When the reaction MoCl4* + SiI3* → MoCl3* + SiClI3* on Si-terminated tetragonal MoSi2(112) is calculated with harmonic transition-state theory on r2SCAN+rVV10//rev-vdW-DF2 (remark: the same calculation in rev-vdW-DF2 missed its lab check on barriers; an adsorbate has partly split; the surface itself rearranges; further bonds break past the saddle), the base-10 logarithm of the per-site reverse rate constant in s⁻¹ at 300 °C and unit coverages is -7.2. We ran harmonic transition-state theory on RPBE//rev-vdW-DF2 on the surface reaction N2H4(ads) + Br(ads) → NH2NH(ads) + HBr(ads) on Mo(110) bearing 5.3 preadsorbed Br per nm² (cell cross-section 1.12 nm^2) (remark: the layer rearranges into a higher form than its reference, and a lower one may exist) and found that its base-10 logarithm of the per-site reverse rate constant in s⁻¹ at 300 °C and unit coverages is 6.3. We ran harmonic transition-state theory on RPBE//rev-vdW-DF2 on H2 dissociation (H2* → 2 H*) on Ru(0001) with 3.9 preadsorbed C2H5 per nm² (cell cross-section 1.02 nm^2) and found that its base-10 logarithm of the per-site reverse rate constant in s⁻¹ at 300 °C and unit coverages is 6.5 and its base-10 logarithm of the reaction probability per incident gas molecule at 300 °C, if not blocked by the layer is -1.3.